Computed values

## NV⁻ in diamond (ε = (−1.8, −1.8, −1.8)%, [¹³C] = 3.55%)
r²SCAN hyperfine tensors in a cluster-correlation expansion results
T2,Ramsey: 0.327 µs
T2,echo: 0.267 ms